Simulation summary

Q: What does HSE06+SOC give for cubic vacancy-ordered double perovskite rubidium hexaiodotellurate(IV)?
A: The undoped carriers of each sign (900 K) is 1.5e+16 per cm³.